DFT results

rev-vdW-DF2//r2SCAN+rVV10 predicts that the reaction O-H* + Ru(tmm)(CO)3 → O-Ru(CO)3(tmm·H)* (Ru(tmm)(CO)3 = tricarbonyl(trimethylenemethane)ruthenium) at a full inhibitor layer of bis(dimethylamino)dimethylsilane (bound by SiMe2(NMe2)2 + H* → SiC4H12N* + C2H7N; 0.7 per nm²) on methylated amorphous SiO2 (a model of SiOCH), with 2.8 Si-CH3 and 1.4 OH per nm² (1.45 nm² cell) (remark: not checked against measurements; one patch of a glass that a learned potential made; the slab may have a lower form) has a ΔE‡ relative to the separated reactants of 1.34 eV, a surface reaction barrier starting from the adsorbed state of 1.87 eV, a transition-state energy difference between the inhibited and uninhibited surfaces (inhibited − uninhibited, each at its best site) of 0.87 eV and an energy of the adsorbed products relative to the separated reactants of 0.49 eV.
ωB97M-V//r2SCAN+rVV10 predicts that the reaction O-[C5H13O2Si]* + Hf(OtBu)4 → O-Hf(OtBu)3* + [C5H13O2Si]OtBu* (Hf(OtBu)4 = tetrakis(tert-butoxo)hafnium) at a full inhibitor layer of trimethoxy(propyl)silane (bound by Si(nPr)(OMe)3 + H* → SiC5H13O2* + CH4O; 2.5 per nm²) on amorphous HfO2 with 6.7 OH per nm² (1.19 nm² cell) (remark: not checked against measurements; one patch of a glass that a learned potential made; other bonds change too) has an energy of the adsorbed products relative to the separated reactants of 0.54 eV.
HSE06 predicts that a substitutional Ag atom adjacent to the H interstitial (Ag_{Si}–Hᵢ) in c-silicon (total magnetic moment 1 μB for q = -1 and 0 μB for q = -2) (remark: one charge would lose its carrier to a band; this level is far from its measurements; such barriers missed their lab check, and real ones can be far lower) has a ΔEb for electron capture, q = -1 (classical, from potential energy curves along the configuration coordinate) of 0.03 eV, a Marcus barrier for electron capture in charge state -1 of 0.03 eV and a Marcus hole-capture barrier, q = -2 of 2.40 eV.
rev-vdW-DF2//r2SCAN+rVV10 predicts that the reaction O-[C4H12NSi]* + Ti(NMe2)4 → O-Ti(NMe2)3* + [C4H12NSi]NMe2* (Ti(NMe2)4 = tetrakis(dimethylamido)titanium) at a full inhibitor layer of bis(dimethylamino)dimethylsilane (bound by SiMe2(NMe2)2 + H* → SiC4H12N* + C2H7N; 2.0 per nm²) on amorphous TiO₂ surface bearing 4.1 OH groups per nm² (1.46 nm² periodic slab model) (remark: not checked against measurements; one patch of a glass that a learned potential made) has an energy of the adsorbed products relative to the separated reactants of -0.11 eV.
transition-state theory on r2SCAN+rVV10 gives one CH4 molecule in organosilicate glass (SiCOH) in porous form (methyl:Si = 2:3, cell formula Si₂₇C₁₈O₄₅H₅₄) (one amorphous cell, at the diffusion path's bottleneck, nearest atom 2.79 Å from its center in the gas-free matrix, minimum penetrant–matrix distance H–H 2.40 Å) (remark: not checked against measurements; the glass is a bond-switching model; what the saddle joins is unconfirmed; one of the path's saddles is unconfirmed, so the barrier may be too low; a lower path may be missing; the top is approximate, as no saddle converged; uncertain by an order of magnitude or more; a real film may be far more permeable) a log10(P in mol/m/s/Pa) for the given cell, dilute-gas regime, 25 °C of -12.1, a log10(P in mol/m/s/Pa) for the given cell, dilute-gas regime, 200 °C of -12.6 and a log10(P in mol/m/s/Pa) for the given cell, dilute-gas regime, 400 °C of -12.7.
PBEsol ΔSCF on r2SCAN geometries predicts that As replacing N adjacent to P replacing N (As_{N}–P_{N}) in wurtzite gallium nitride (charge 0, atom: P with 4 Ga at 2.19 to 2.21 Å, part of the defect) (remark: such values missed their lab check, which had only other elements) has a P 2p BE shift referenced to the phosphorus-on-gallium defect with charge +2 of -5.73 eV.
r2SCAN ΔSCF on r2SCAN+rVV10 geometries predicts that a C atom (bonded to 3 H and In, and to Al of the surface) of intact adsorbed InMe3 on amorphous Al₂O₃ with 7.2 F atoms/nm² (0.90 nm⁻² coverage) (remark: not checked against measurements; one small patch, and a learned potential made the glass; the surface is metastable, as it has a lower form; at best metastable, as a reacted form is lower; a bond of the surface opens) has a ΔBE(C 1s) vs. C bonded to 3 H and In in InMe3(g) of 1.07 eV, an initial-state part of the C 1s shift (relative to C bonded to 3 H and In in gaseous InMe3) of 1.62 eV and a final-state (screening) part of the C 1s shift (relative to C bonded to 3 H and In in gaseous InMe3) of -0.55 eV.
harmonic transition-state theory on r2SCAN+rVV10//rev-vdW-DF2 gives the reaction BH3* + I* → BH2* + HI* on Mo(321) (remark: the same calculation in rev-vdW-DF2 missed its lab check on barriers) a base-10 logarithm of the per-site forward rate constant in s⁻¹ at 200 °C and unit coverages of -15.0, a base-10 logarithm of the per-site forward rate constant in s⁻¹ at 300 °C and unit coverages of -10.0, a base-10 logarithm of the per-site forward rate constant in s⁻¹ at 400 °C and unit coverages of -6.4 and a common logarithm of the rate constant of the back reaction in s⁻¹ per site, at 300 °C and unit coverages of 6.9.
HSE06 on r2SCAN geometries predicts that an H atom (of a hydroxyl; nearest O at 0.972 and 2.49 Å; its O has Zn at 2.09 Å (which has 5 O), In at 2.18 Å (6 O), Zn at 2.28 Å (4 O)) at interstitial H (charge -1; as a hydroxyl; nearest metals Zn at 2.6 Å, Zn at 2.7 Å, In at 2.7 Å, Ga at 3.1 Å and Ga at 3.3 Å) in am-InGaZnO₄ (remark: such values missed their lab check, which had only other elements; a learned potential made the glass; metals trap two of the electrons, and in HSE06 such forms are almost never as stable as charge +1; includes a lasting rearrangement of the glass) has a ²H quadrupolar coupling constant (C_Q) of 0.285 MHz and an EFG asymmetry parameter η of 0.03.
r2SCAN ΔSCF on r2SCAN+rVV10 geometries gives a surface Ir atom (bonded to 9 Ir, and to Si of the adsorbate; 0.1 Å above the adsorbate-free surface's top heavy atom; one of 2 alike) beside reacted SiH2 (split into SiH (on Ir) and H (on Ir)) on adsorbate-free Ir(111) (0.98 nm⁻² coverage) (remark: its lab check passed, but had no case like this; other products may be lower) an Ir 4f7/2 BE (vs. EF, one-point calibration to experiment) of 60.41 eV, an Ir 4f7/2 binding energy shift relative to the substrate peak of -0.40 eV, an Ir 4f7/2 BE shift from the substrate line (initial-state part only) of -0.51 eV and an Ir 4f7/2 core-level shift from the substrate line (final-state part only) of 0.11 eV.
HSE06 gives the N_O defect in a-In-Zn-O (In/Zn = 1/1) (O site originally coordinated by three Zn at 1.97, 1.98 and 2.02 Å and one In at 2.21 Å) (remark: a learned potential made the glass; not checked against measurements, and a related check on crystals missed; one site in one model) an ε(+1/−1) − Ev of 1.30 eV.
HSE06 + a hydrogenic model with r2SCAN's band mass gives As replacing Sr (As_{Sr}) in tausonite (STO) (remark: the host's gap is unsure) an ε(+1/0) − Ev of 3.33 eV and an Ec − ε(+1/0) of 0.00 eV.